O5TaV in Pnma by r²SCAN => crystal density 4.50 g/cm³, energy relative to competing phases -39 meV atom⁻¹, E_coh 6.67 eV atom⁻¹
Al17C18Cr36 in P-6m2, no spin by r²SCAN => crystal density 5.41 g/cm³, E_coh 4.59 eV atom⁻¹, DOS at the Fermi level 0.642 per eV per atom
SrCu2O2 in I41/amd by GGA-PBEsol => crystal density 5.73 g/cm³, energy relative to competing phases 29 meV atom⁻¹; vs observed: density 5.54 g/cm³ (single crystal, X-ray density, X-ray diffraction)
Cd2ZnTe2S in Cmc21 by r2SCAN+rVV10 => crystal density 5.56 g/cm³, energy relative to competing phases 57 meV atom⁻¹, E_coh 2.67 eV atom⁻¹
LaMg5Zn2 in Immm by r²SCAN => crystal density 3.56 g/cm³, energy relative to competing phases 7 meV atom⁻¹, E_coh 2.10 eV atom⁻¹, DOS at the Fermi level 0.41 per eV per atom
dhcp La, no spin by r2SCAN+rVV10 => crystal density 6.40 g/cm³, E_coh 4.23 eV atom⁻¹, DOS at the Fermi level 1.532 per eV per atom; vs observed: La (P63/mmc): density 6146 kg/m³ (293 K), cohesive energy 103.1 kcal/mol, or 4.471 eV per atom (298 K)
AsCHf2 in P63/mmc by r²SCAN => crystal density 11.64 g/cm³, energy relative to competing phases 20 meV atom⁻¹, E_coh 6.90 eV atom⁻¹, DOS at the Fermi level 0.46 per eV per atom
As2BaP in C2/m by r2SCAN+rVV10 => crystal density 4.95 g/cm³, energy relative to competing phases 11 meV atom⁻¹, E_coh 3.78 eV atom⁻¹
FKS2Zr in P21/m by r²SCAN => crystal density 3.05 g/cm³, energy relative to competing phases -17 meV atom⁻¹, E_coh 5.04 eV atom⁻¹
Cu2BeSiTe4 in I-42m by r2SCAN+rVV10 => crystal density 5.64 g/cm³, energy relative to competing phases 33 meV atom⁻¹, E_coh 3.52 eV atom⁻¹
Co2Si2Zr in I4/mmm by r²SCAN => crystal density 6.63 g/cm³, energy relative to competing phases -51 meV atom⁻¹, E_coh 5.64 eV atom⁻¹, DOS at the Fermi level 0.41 per eV per atom
Ir2KO6 in P-31m by r²SCAN => crystal density 6.25 g/cm³, energy relative to competing phases 27 meV atom⁻¹, E_coh 4.56 eV atom⁻¹, DOS at the Fermi level 0.13 per eV per atom
Mg8Sn7GeAs16 in I-4 by HSEsol => crystal density 4.47 g/cm³, energy relative to competing phases 4 meV atom⁻¹
AlTeI in Pnma by r2SCAN+rVV10 => crystal density 4.38 g/cm³, energy relative to competing phases -35 meV atom⁻¹, E_coh 3.22 eV atom⁻¹
K2Hg6Sn in P-3m1 by r²SCAN => crystal density 8.91 g/cm³, energy relative to competing phases 15 meV atom⁻¹, E_coh 1.09 eV atom⁻¹, DOS at the Fermi level 0.39 per eV per atom
OTi4 in R-3 by r²SCAN => crystal density 4.80 g/cm³, energy relative to competing phases 7 meV atom⁻¹, E_coh 5.54 eV atom⁻¹, DOS at the Fermi level 0.38 per eV per atom
AgP2ScSe6 in P-31c by r2SCAN+D4 => crystal density 4.67 g/cm³, energy relative to competing phases -55 meV atom⁻¹
rock-salt SnTe in Fm-3m by r²SCAN => crystal density 6.33 g/cm³, energy relative to competing phases -31 meV atom⁻¹, E_coh 3.03 eV atom⁻¹; vs observed: density 6.445 g/cm³ (β, cubic), cohesive energy 568 kJ/mol (heats of formation)
half-Heusler RhSbZr by r2SCAN+rVV10 => crystal density 8.46 g/cm³, energy relative to competing phases -296 meV atom⁻¹, E_coh 5.96 eV atom⁻¹
BaMo6S3Te3 in P-6 by r2SCAN+rVV10 => crystal density 6.14 g/cm³, energy relative to competing phases 24 meV atom⁻¹, E_coh 4.98 eV atom⁻¹, DOS at the Fermi level 0.01 per eV per atom
Sr12YCu12Sc11Se36 in C2/m by r²SCAN => crystal density 5.28 g/cm³, energy relative to competing phases 1 meV atom⁻¹, E_coh 4.59 eV atom⁻¹
Al4Ga2O9 in C2/m by r²SCAN => crystal density 4.48 g/cm³, energy relative to competing phases 10 meV atom⁻¹, E_coh 5.93 eV atom⁻¹
A15 GaMo3 by r²SCAN => crystal density 9.85 g/cm³, energy relative to competing phases -120 meV atom⁻¹, E_coh 5.11 eV atom⁻¹, DOS at the Fermi level 0.45 per eV per atom
MgSb2Sn in I-42d, no spin by r2SCAN+rVV10 => crystal density 4.68 g/cm³, E_coh 2.91 eV atom⁻¹